* Pca2_1 HfO2:(Y,Ti) with 12.5% Y and 6.25% Ti on the cation sublattice and 3.12% charge-compensating V_O on the O sublattice, zero stress, single Hf26Y4Ti2O62 SQS, lowest-energy unconstrained switching path found, 32 f.u. reversed: DFT-LDA (remark: not checked against measurements; the polar phase is strongly distorted) switching barrier Eb 56.1 meV per formula unit
* Pca2_1 ZrO2:(Al,Si) with 6.25% Al and 3.12% Si on the cation sublattice and 1.56% charge-compensating V_O on the O sublattice, unstressed, one Zr29Al2SiO63 SQS, uniform polarization inversion, SA-type oxygen displacement across the cation planes, Pbcm structure on the path: r²SCAN+rVV10 (remark: not checked against measurements; the polar phase is strongly distorted) switching barrier Eb 146.1 meV per formula unit, energy of the switched state relative to the initial state, with the dopant sites unchanged 13.3 meV per formula unit, spontaneous polarization Ps (half the switched charge along c) 83.2 μC/cm²
* polar orthorhombic (Pca21) HfO2 with Gd on 6.25% of the cation sites and compensating vacancies on 1.56% of the O sites, (111) film at 0% biaxial strain, one quasi-random Hf30Gd2O63 cell, uniform polarization reversal through the tetragonal structure: DFT-LDA (remark: not checked against measurements; the tetragonal structure is distorted) switching barrier Eb 54.9 meV per formula unit, energy of the switched state relative to the initial state, with the dopant sites unchanged 21.5 meV per formula unit, spontaneous polarization Ps (half the switched charge along c) 51.6 μC/cm²
* polar orthorhombic (Pca21) ZrO2 with Sn on 6.25% of the cation sites, (001) film at 0% biaxial strain, one quasi-random Zr30Sn2O64 cell, uniform polarization reversal through the tetragonal structure: GGA-PBEsol (remark: not checked against measurements) switching barrier Eb 40.7 meV per formula unit, energy of the switched state relative to the initial state, with the dopant sites unchanged 0.9 meV per formula unit, spontaneous polarization Ps (half the switched charge along c) 52.4 μC/cm²
* wurtzite-structure BeO with 8.33% of its cation sites occupied by Mg, 0 GPa, one Be44Mg4O48 quasirandom supercell, spatially uniform +P to −P switching through P6_3/mmc: HSE06 on r²SCAN+rVV10 geometries (remark: not checked against measurements) switching barrier Eb 249.2 meV per formula unit
* wurtzite Al0.75Sc0.25N with Ca on 2.08% of the cation sites and O on 2.08% of the anion sites, stress-free, one quasi-random Al35Sc12CaN47O cell, uniform polarization reversal through the layered hexagonal structure: DFT-LDA (remark: not checked against measurements) switching barrier Eb 88.6 meV per formula unit, energy of the switched state relative to the initial state, with the dopant sites unchanged 11.4 meV per formula unit, spontaneous polarization Ps (half the switched charge along c) 114.7 μC/cm²
* wurtzite AlN co-doped with Ca (16.7% of cation sites) and Zr (16.7% of cation sites), (0001)-oriented film at -1% epitaxial strain, biaxial, one Al32Ca8Zr8N48 special quasirandom structure, uniform switching through the hexagonal layered (h-BN-type) phase: r²SCAN+rVV10 (remark: not checked against measurements) switching barrier Eb 364.0 meV per formula unit, energy of the switched state relative to the initial state, with the dopant sites unchanged -16.7 meV per formula unit, spontaneous polarization Ps (half the switched charge along c) 116.9 μC/cm²
* polar orthorhombic (Pca21) ZrO2 with Y on 6.25% of the cation sites and Nb on 6.25% of the cation sites, (001) film at +2% biaxial strain, one quasi-random Zr28Y2Nb2O64 cell, uniform polarization reversal through the tetragonal structure: GGA-PBEsol (remark: not checked against measurements; the tetragonal structure is no minimum here, so the path may pass by others) switching barrier Eb 13.8 meV per formula unit, energy of the switched state relative to the initial state, with the dopant sites unchanged -3.0 meV per formula unit, spontaneous polarization Ps (half the switched charge along c) 45.2 μC/cm²
* polar orthorhombic (Pca21) HfO2 with Sr on 3.12% of the cation sites and compensating vacancies on 1.56% of the O sites, (001) film at +2% biaxial strain, one quasi-random Hf31SrO63 cell, uniform polarization reversal with the polar and spacer layers swapping roles: r²SCAN+rVV10 (remark: not checked against measurements; the path passes a structure below both polar states) switching barrier Eb 20.7 meV per formula unit
* polar orthorhombic (Pca21) ZrO2 with Er on 6.25% of the cation sites and compensating vacancies on 1.56% of the O sites, (001) film at 0% biaxial strain, one quasi-random Zr30Er2O63 cell, uniform polarization reversal with the polar and spacer layers swapping roles: DFT-LDA (remark: not checked against measurements) switching barrier Eb 31.5 meV per formula unit, energy of the switched state relative to the initial state, with the dopant sites unchanged 16.6 meV per formula unit, spontaneous polarization Ps (half the switched charge along c) 50.3 μC/cm²
* wurtzite ZnO co-doped with Na (25% of cation sites) and In (25% of cation sites), zero stress, single Zn24Na12In12O48 SQS, lowest-energy unconstrained switching path found, 48 f.u. reversed: r²SCAN+rVV10 (remark: not checked against measurements) switching barrier Eb 2.2 meV per formula unit
* wurtzite Al0.75Sc0.25N co-doped with Zn (4.17% of cation sites) and Si (4.17% of cation sites), zero stress, single Al32Sc12Si2Zn2N48 SQS, lowest-energy unconstrained switching path found, 48 f.u. reversed: GGA-PBEsol (remark: not checked against measurements) switching barrier Eb 71.9 meV per formula unit
* Si-doped wurtzite Al0.75Sc0.25N with Si on 6.25% of cation sites and charge-compensating vacancies on 2.08% of cation sites, (0001)-oriented film at -3% epitaxial strain, biaxial, one Al32Sc12Si3N48 special quasirandom structure, uniform switching through the hexagonal layered (h-BN-type) phase: HSE06 on r²SCAN+rVV10 geometries (remark: not checked against measurements) switching barrier Eb 490.2 meV per formula unit
* polar orthorhombic (Pca21) HfO2 with Y on 12.5% of the cation sites and compensating vacancies on 3.12% of the O sites, (111) film at +2% biaxial strain, one quasi-random Hf28Y4O62 cell, uniform polarization reversal with oxygen crossing the cation planes, through Pbcm: GGA-PBEsol (remark: not checked against measurements) switching barrier Eb 190.2 meV per formula unit, energy of the switched state relative to the initial state, with the dopant sites unchanged 17.2 meV per formula unit, spontaneous polarization Ps (half the switched charge along c) 72.7 μC/cm²
* wurtzite AlN co-doped with B (4.17% of cation sites) and La (4.17% of cation sites), zero stress, single Al44B2La2N48 SQS, lowest-energy unconstrained switching path found, 48 f.u. reversed: r²SCAN (remark: not checked against measurements) switching barrier Eb 68.5 meV per formula unit
* polar orthorhombic (Pca21) HfO2 with Sc on 6.25% of the cation sites and Mo on 3.12% of the cation sites, stress-free, one quasi-random Hf29Sc2MoO64 cell, uniform polarization reversal with the polar and spacer layers swapping roles: DFT-LDA (remark: not checked against measurements; another path to the same state is lower) switching barrier Eb 123.5 meV per formula unit
* wurtzite AlN co-doped with Be (25% of cation sites) and Sn (25% of cation sites), 0 GPa, one Al24Be12Sn12N48 quasirandom supercell, spatially uniform +P to −P switching through P6_3/mmc: HSE06 on r²SCAN+rVV10 geometries (remark: not checked against measurements) switching barrier Eb 300.7 meV per formula unit
* wurtzite GaN co-doped with Zn (8.33% of cation sites) and Ti (8.33% of cation sites), (0001)-oriented film at 0% epitaxial strain, biaxial, one Ga40Zn4Ti4N48 special quasirandom structure, uniform switching through the hexagonal layered (h-BN-type) phase: GGA-PBEsol (remark: not checked against measurements) switching barrier Eb 441.1 meV per formula unit, energy of the switched state relative to the initial state, with the dopant sites unchanged 1.3 meV per formula unit, spontaneous polarization Ps (half the switched charge along c) 131.6 μC/cm²
* polar orthorhombic ZrO2 (space group Pca2_1) with 12.5% of the cations replaced by Y and 6.25% by W, unstressed, one Zr26Y4W2O64 SQS, uniform polarization inversion, SA-type oxygen displacement across the cation planes, Pbcm structure on the path: HSE06 on r²SCAN+rVV10 geometries (remark: not checked against measurements) switching barrier Eb 188.1 meV per formula unit
* polar orthorhombic ZrO2 (space group Pca2_1) with 3.12% of the cations replaced by Ge and 3.12% by Ti, zero stress, single Zr30GeTiO64 SQS cell, homogeneous polarization switching with polar and spacer layers interchanged: HSE06 on r²SCAN+rVV10 geometries (remark: not checked against measurements) switching barrier Eb 23.4 meV per formula unit
* polar orthorhombic (Pca21) Hf0.5Zr0.5O2 with uncompensated vacancies on 1.56% of the O sites, (111) film at 0% biaxial strain, one quasi-random Hf16Zr16O63 cell, lowest unconstrained path found for polarization reversal in 32 formula units: r²SCAN+rVV10 (remark: not checked against measurements; a path that begins at a vacancy wasn't tried) switching barrier Eb 58.9 meV per formula unit
* wurtzite GaN with Li on 4.17% of the cation sites and Ta on 4.17% of the cation sites, stress-free, one quasi-random Ga44Li2Ta2N48 cell, lowest unconstrained path found for polarization reversal in 48 formula units: GGA-PBEsol (remark: not checked against measurements) switching barrier Eb 99.2 meV per formula unit
* polar orthorhombic (Pca21) HfO2 with Sc on 6.25% of the cation sites and compensating vacancies on 1.56% of the O sites, (111) film at -2% biaxial strain, one quasi-random Hf30Sc2O63 cell, uniform polarization reversal through the tetragonal structure: GGA-PBEsol (remark: not checked against measurements; the tetragonal structure is no minimum here, so the path may pass by others) switching barrier Eb 51.2 meV per formula unit, energy of the switched state relative to the initial state, with the dopant sites unchanged 2.6 meV per formula unit, spontaneous polarization Ps (half the switched charge along c) 53.9 μC/cm²
* wurtzite AlN co-doped with Sr (8.33% of cation sites) and Zr (8.33% of cation sites), zero stress, single Al40Sr4Zr4N48 SQS, lowest-energy unconstrained switching path found, 48 f.u. reversed: GGA-PBEsol (remark: not checked against measurements) switching barrier Eb 71.0 meV per formula unit